{"compound": "YInTe3", "space_group": "Ama2", "system": "neutral Te vacancy", "method": "r2SCAN+rVV10", "vacancy-induced change in total magnetic moment [μB]": 0.00}
{"compound": "HgGaSbTe", "space_group": "R3m", "system": "interstitial Br", "method": "the study of a defect (r2SCAN+rVV10, against HSE06's band edges)", "ΔH_f of the defect at E_F = E_VBM + E_g/2 in its most favorable growth limit [eV]": 1.88, "midgap interstitial formation energy E_form relative to the elemental phase [eV]": 0.57}
{"compound": "Sr16Al24AsO48Se3", "space_group": "#216", "method": "r²SCAN", "remark": "the magnetic order is undecided", "largest atomic magnetic moment [μB]": 0.56, "saturation magnetization [T]": 0.01, "unsigned degree of spin polarisation at E_F [%]": 100}
{"compound": "BaZnBiSb", "space_group": "#139", "method": "r2SCAN+rVV10", "shear modulus [GPa]": 25, "tensile modulus [GPa]": 63}
{"compound": "Sr3V2O8", "space_group": "#166", "method": "r²SCAN", "density ρ [g/cc]": 4.48, "decomposition energy ΔE_d (compound minus competing phases) [meV per atom]": -89, "E_coh per atom [eV/atom]": 5.99}
{"compound": "HfMoSi(210) surface", "space_group": "#62", "method": "PET-MAD, on structures that it relaxed and DFT didn't", "remark": "on (210), next to Hf and Mo", "MLIP energy of adjacent coadsorbed NH3 fragments (MLIP-relaxed structures) [eV]": -2.31}
{"compound": "ZrPtCu4", "space_group": "F-43m", "system": "(331) surface", "method": "r2SCAN+rVV10", "surface energy [J m-2]": 2.38}
{"compound": "Cd8Te7Se", "space_group": "F-43m", "system": "interstitial F", "method": "r2SCAN+rVV10, against HSE06's band edges", "donor ionization energy [eV]": 1.28}
{"compound": "Al15Sn8TcO32", "space_group": "#1", "method": "r²SCAN", "enthalpy of formation [eV/atom]": -2.56}
{"compound": "Tb6PdSe5", "space_group": "#12", "method": "r²SCAN", "remark": "4f moments left out", "net magnetization [μB/atom]": 0.00}
{"compound": "GeAs2", "space_group": "Pbam", "method": "vdW-DF-cx", "sliding energy barrier [meV Å⁻²]": 5.11, "barrier height for layer gliding (at the higher-barrier gap where there are two) [meV Å⁻²]": 5.11}
{"compound": "InSb3Te6", "space_group": "#166", "method": "HSE06", "computed electronic band gap [eV]": 0.00}